| Compound | System | Theory | Remark | Result |
|---|---|---|---|---|
| a shorted capacitor of polar (Pca21) HfO2 (001) between NiSi2(110) electrodes | 8 cation planes thick, fluorite-type NiSi2 strained to fit the film, abrupt single-domain model, polarization counted from cubic fluorite | r2SCAN+rVV10 | not checked against measurements | principal strain ε_min of the electrode constrained to the film lattice (negative if compressive) -2.8 %; maximum in-plane principal strain applied to the electrode to match the film (positive for tension) -1.1 % |
| bare Si0.5Ge0.5(100), with buckled dimers (p(2×2)) | one impact of a neutral 50 eV Ar atom, incident at 75° from the normal, on a line that passes 1.37 Å from Ge 1.4 Å below the top and 1.78 Å from Si 0.9 Å below the top, slab at 0 K | r2SCAN molecular dynamics | not checked against measurements; one trajectory, not a mean | number of substrate bonds left broken 0.00 |
| partially F-substituted H–Si(111), one H per top Si atom before 5.2 H→F exchanges per nm² | one impact of a neutral 25 eV Ar atom, incident along the normal, on a line that passes 1.28 Å from F 1.6 Å above the top and 1.25 Å from Si 0.1 Å below the top, slab at 0 K | r2SCAN+rVV10 on r2SCAN geometries | not checked against measurements; an atom ended towards the impact's periodic image; one trajectory, not a mean | energy of the relaxed slab containing the Ar, plus the ejecta at rest, minus that of the untouched slab and the free projectile 8.68 eV |
| amorphous In-Ga-Zn oxide (In:Ga:Zn = 1:3:6) | O atom (bonded to 1 In and 3 Zn; 2.73 Å from the defect) at an O vacancy with one H 4.2 Å away (charge -1; as H on metal; the missing O was bonded to 1 Ga and 3 Zn; the metals nearest to the vacant site are Zn at 1.4 Å, Zn at 1.4 Å, Zn at 1.6 Å, Zn at 3.4 Å and Zn at 3.4 Å) | DFT (r2SCAN) | not checked against measurements; a learned potential made the glass; metals trap two of the electrons, and in HSE06 such forms are almost never as stable as charge +1; without the cell's charged background, about 0.2 eV higher per unit of positive charge; with the core hole its sign may differ | ΔEB(O 1s, initial state) with respect to the pristine-film O average -0.16 eV; O 1s binding energy shift in the initial-state approximation, relative to the same atom without the defect 0.10 eV |
| β-Si3N4(0001) termination carrying 6.0 NH2 + 6.0 NH per nm² | N atom (in C8H20N3W; bonded to C and W; one of 2 alike) of the adsorbed product of the step N-W(NtBu)2(NMe2)* + NH3 → N-W(NtBu)2(NH2)* + HNMe2 (earlier: W(NtBu)2(NMe2)2 binds at N-H and loses NMe2 as HNMe2), coverage 0.67 per nm² | HSE06 ΔSCF on r2SCAN+rVV10 geometries | its lab check passed, but had no case like this; the product may have lower forms | BE(N 1s) relative to E_vac of the surface prior to adsorption (single-line experimental calibration) 401.21 eV; EB(N 1s) − EB(substrate N 1s) 0.78 eV |
| amorphous HfO2 on an amorphous SiO2 substrate | O vacancy with added H (charge -1; 1.6 Å into the amorphous HfO2 from the interface; nearest its centre are H at 0.0 Å, Hf at 2.0 Å and Hf at 2.0 Å) in a stack | PBEsol on HSE06 geometries | atoms' shifts narrowly missed their lab check; one small model of the interface; includes a wider rearrangement of the stack; atoms move off their sites | defect-induced O 1s core-level binding-energy shift without final-state effects, for an individual atom 3.7 Å from the defect centre -0.50 eV; defect-induced O 1s core-level binding-energy shift without final-state effects, for an individual atom 3.9 Å from the defect centre -0.42 eV |
| amorphous In-Ga mixed oxide with a molar In-to-Ga ratio of 2:1 | In atom (bonded to 5 O; 3.63 Å from the defect) at interstitial H (charge -1; as H on metal; nearest metals In at 1.8 Å, Ga at 2.5 Å, Ga at 2.8 Å, Ga at 2.9 Å and Ga at 3.0 Å) | LAK on r2SCAN geometries | such values missed their lab check, which had only other elements; a learned potential made the glass; usually not the lowest form at this charge; includes a lasting rearrangement of the glass | ¹¹⁵In quadrupolar coupling constant C_Q 205 MHz |
| Ga2O3 in the amorphous state | O atom (bonded to 3 Ga; 2.64 Å from the defect) at an O vacancy with one H 3.0 Å away (charge -1; as H on metal; the missing O was bonded to 3 Ga; the metals nearest to the vacant site are Ga at 1.0 Å, Ga at 1.8 Å, Ga at 2.5 Å, Ga at 3.0 Å and Ga at 3.2 Å) | LAK on r2SCAN geometries | such values missed their lab check; a learned potential made the glass; metals trap two of the electrons; includes a lasting rearrangement of the glass | ¹⁷O C_Q 6.21 MHz |
| amorphous In-Zn mixed oxide with a molar In-to-Zn ratio of 1:1 | Zn atom (bonded to 4 O; 3.61 Å from the defect) at interstitial H (charge -1; as H on metal; nearest metals Zn at 1.6 Å, Zn at 1.6 Å, In at 2.9 Å, In at 2.9 Å and In at 3.2 Å) | HSE06 on r2SCAN geometries | such values missed their lab check; a learned potential made the glass; usually not the lowest form at this charge; includes a lasting rearrangement of the glass; the sign means little, as η is near 1 | C_Q(⁶⁷Zn) -23.2 MHz |
| gallium phosphide | P_i defect, net spin 0 μB at charge +1 and 1 μB at charge 0, in a metastable form at charge 0 | DFT (r2SCAN) | such energies were too low in their lab check | vertical emission energy for radiative electron capture at charge state +1 0.27 eV; vertical excitation energy from the defect level to the CBM, initial charge state 0 1.07 eV; vertical emission energy for radiative hole capture at charge state 0 0.78 eV; vertical valence-band-to-defect transition energy, initial charge +1 1.58 eV |
| bare AlAs(110) | reaction NH3(g) → NH2* + H* (dissociative adsorption; NH2 goes to the Al atom and H to the As atom) at two bonded surface atoms (bare Al and bare As), 1.36 nm² cell | r2SCAN+rVV10 | - | saddle-point distance R(N···Al) of the bond formed in the reaction 1.82 angstrom; saddle-point distance R(H···As) of the bond formed in the reaction 1.67 angstrom; TS bond length of the scissile N-H bond 1.67 angstrom; saddle-point imaginary-mode frequency (lower bound) 496 cm^-1 |
| cadmium telluride | Cl_Te defect | r2SCAN+rVV10 with HSE06 band edges | this method missed its lab check | max. stable charge state q 1 e; lowest thermodynamically stable charge state 0.00 e |